First-principles data

According to PBEsol, a 6-atom indium cluster on the bare (110) surface of rutile TiO₂ (putative global minimum, unreacted with the surface) (remark: the same calculation in r2SCAN+rVV10 missed its lab check; a larger cell may hold a lower, longer shape; depends on the slab's thickness) has a binding energy per atom against isolated adatoms (positive if bound) of -0.44 eV, an energy to detach one atom as an isolated adatom of -0.57 eV, a binding energy per atom against free atoms (positive if bound) of 2.24 eV, an energy to split into adsorbed clusters of 4 and 2 atoms of -0.77 eV and an energy to split into adsorbed clusters of 3 and 3 atoms of -0.93 eV.
At the LAK on r²SCAN geometries level, an In atom (bonded to 6 O; 3.86 Å from the defect) at an O vacancy (charge 0; the missing O was bonded to 3 In and 1 Zn; nearest metals Zn at 1.6 Å, In at 2.0 Å, In at 2.0 Å, In at 2.9 Å and In at 3.1 Å) in In-Zn-O in the amorphous phase (In:Zn at. ratio 1:1) (remark: such values missed their lab check, which had only other elements; a learned potential made the glass) shows a quadrupole coupling C_Q of ¹¹⁵In of 229 MHz.
At the rev-vdW-DF2 level, adsorbed Al(C₂H₅)₃ on Al-terminated Al₃Ti(110) carrying 12.9 pre-adsorbed F per nm² (slab cell with a surface area of 1.4 nm²) (remark: this method missed its lab check on clean surfaces; the surface itself rearranges; the search may have missed a lower arrangement of the layer; may include a further rebuilding of the surface) shows an adsorption energy (negative if bound) of -1.11 eV.
At the ωB97M-V//ωB97X-D3(BJ) level, the gas-phase dissociation MnCp(CO)(NCMe)⁺ → MnCp(CO) + MeCN⁺ (NCMe: acetonitrile) (remark: not checked against measurements; a ground state's spin is unsure) shows a dissociation energy at 0 K of 7.30 eV.
At the HSE06 level, interstitial hydrogen near the interface between amorphous La₂O₃ and the underlying amorphous HfO₂ (amorphous HfO₂ layer, 2.6 Å away from interface 1, bonded to 1 oxygen when the charge is +1, and to 1 hafnium and 2 lanthanum when it is -1) (remark: one site in one model; a metastable level; the H stays a proton, with its electrons on the stack's own atoms; a charge may be bound only by the small cell; its depth differs with its charge; this method missed its lab check) shows a transition level above valence band of amorphous La2O3 (0/-1) of 1.54 eV, a transition level below conduction band of amorphous La2O3 (0/-1) of 3.18 eV, a transition level above valence band of amorphous HfO2 (0/-1) of 2.22 eV and a transition level below conduction band of amorphous HfO2 (0/-1) of 3.34 eV.
At the PBEsol on r²SCAN+rVV10 geometries level, an unsupported (101) nanosheet comprising 6 cationic layers of t-ZrO₂ (P42/nmc) (bare slab, Sm-doped in the central layers, 2 Zr replaced and 1 O removed per 45 Å² cell, indexed to a 3.6 × 3.6 × 5.2 Å cell) (remark: not checked against measurements; the doped film is only metastable) shows a solution energy (taking up bixbyite Sm2O3 and giving off monoclinic ZrO2) of -0.225 eV per Sm and a magnitude of the change on doping in the vacuum-level step of 0.06 eV.
At the HSE06-D3(BJ)//r²SCAN+rVV10 level, the etch reaction SnF4(s) + 2 CO(g) → SnF4(CO)2(g) of bulk SnF4 in I4/mmm (remark: only r2SCAN+rVV10 has a lab check's verdict) shows an overall reaction energy per atom removed of 1.26 eV.
According to r²SCAN, an In atom (bonded to 6 O; 2.21 Å from the defect) at an O vacancy with one H 4.0 Å away (charge +1; as H on metal; the missing O was bonded to 1 In and 2 Zn; the metals nearest to the vacant site are Zn at 1.8 Å, In at 2.2 Å, Zn at 2.3 Å, In at 2.8 Å and Ga at 3.1 Å) in a-InGaZnO₄ (cooling rate 270 K/ps) (remark: such values missed their lab check, which had only other elements; a learned potential made the glass; includes a lasting rearrangement of the glass; the sign means little, as η is near 1) has a quadrupole coupling C_Q of ¹¹⁵In of -211 MHz and a field-gradient asymmetry η of 0.90.
At the LAK on r²SCAN geometries level, a Ga atom (with a share of the trapped electrons; neighbours O at 1.84, 1.86 and 1.87 Å; nearest metal In at 2.58 Å; 1.82 Å from the defect) at an O vacancy holding one H (charge -1; as H on metal; the missing O was bonded to 1 In and 2 Ga; nearest metals Ga at 1.8 Å, In at 2.1 Å, Ga at 2.1 Å, Ga at 3.4 Å and Ga at 3.6 Å) in amorphous In-Ga oxide (In:Ga = 1:5) (remark: such values missed their lab check; a learned potential made the glass; metals trap two of the electrons, and in HSE06 such forms are almost never as stable as charge +1) shows a quadrupole coupling C_Q of ⁷¹Ga of 20.5 MHz and a field-gradient asymmetry η of 0.65.
At the r²SCAN + harmonic transition-state theory level, C migration by the interstitial mechanism in Re in P63/mmc (in the slowest direction, along [001]) (remark: this method missed its lab check on diffusivities) shows a log10 of the diffusivity in m²/s (100 °C) of -44.3, a log10 of the diffusivity in m²/s (400 °C) of -27.2, a log10 of the diffusivity in m²/s (800 °C) of -19.2, an activation energy of diffusion (Arrhenius slope at 400 °C) of 2.86 eV and a log10 of the diffusion prefactor D0 in m²/s (400 °C) of -5.8.
According to LDA, polar o-HfO₂ co-doped on the cation sublattice with Ca (3.12%) and W (3.12%) (zero pressure, one Hf₃₀CaWO₆₄ SQS) (remark: not checked against measurements) has a lattice constant a of 5.185 Å, a lattice constant b of 4.982 Å and a lattice constant c of 5.004 Å.
According to LAK on r²SCAN geometries, an O atom (bonded to 1 Ga and 4 Zn; 3.01 Å from the defect) at an O vacancy (charge 0; the missing O was bonded to 1 In, 1 Ga and 2 Zn; nearest metals Zn at 1.6 Å, Zn at 1.6 Å, In at 2.0 Å, Ga at 2.3 Å and Zn at 3.3 Å) in amorphous InGaZnO_x (In/Ga/Zn molar ratio 2/1/3) (remark: such values missed their lab check; a learned potential made the glass) has a quadrupole coupling C_Q of ¹⁷O of 1.17 MHz.
According to r²SCAN, an O atom (bonded to 4 In; 3.43 Å from the defect) at interstitial H (charge -1; as H on metal; nearest metals In at 1.8 Å, In at 2.3 Å, In at 2.5 Å, In at 3.1 Å and In at 3.1 Å) in In-Zn-O in the amorphous phase (In:Zn at. ratio 5:1) (remark: not checked against measurements; a learned potential made the glass; usually not the lowest form at this charge; includes a lasting rearrangement of the glass; without the cell's charged background, about 0.2 eV higher per unit of positive charge; with the core hole its sign may differ) has an initial-state O 1s binding-energy shift (relative to its element's mean in the defect-free film) of 0.58 eV and an initial-state O 1s binding-energy shift (relative to the same atom without the defect) of 0.22 eV.
According to HSE06 on r²SCAN geometries, an O atom (of a hydroxyl; neighbours Ga at 1.88 Å (which has 4 O), Ga at 1.96 Å (6 O); H at 0.978 Å; 0.98 Å from the defect) at interstitial H (charge +1; as a hydroxyl; nearest metals Ga at 2.4 Å, Ga at 2.5 Å, Ga at 2.5 Å, Ga at 2.6 Å and Ga at 3.0 Å) in amorphous Ga₂O₃ (a-Ga₂O₃) (remark: such values missed their lab check; a learned potential made the glass; the sign means little, as η is near 1) has a quadrupole coupling C_Q of ¹⁷O of 6.42 MHz and a field-gradient asymmetry η of 0.78.
At the r²SCAN-D4/SMD//B3LYP-D4 with 12 explicit outer waters level, the aqueous half-reaction [WOCl(OH)3(H2O)]⁻ + H⁺ + e⁻ ⇌ [WCl(OH)4(H2O)]⁻ (remark: the method's mean absolute error on like measurements is 0.30 V) shows a standard reduction potential vs SHE of -0.95 V.
According to r²SCAN, Cl at the coincidence interface of Cu(111) with Mo(110) (one solute atom per 1.11 nm², matched at 10:8 surface cells, rotated by 5.3°, Mo strained by 0.3% and -1.7%) (remark: this method missed its lab check; an idealized interface, with no sites tried inside the Mo; the conductor would break within itself first) has a Rice-Wang change in the work of separation per solute atom (negative if embrittling) (solute on the Cu fracture surface) of -3.36 eV and a change in the work of separation per area (solute on the Cu fracture surface) of -0.49 J/m².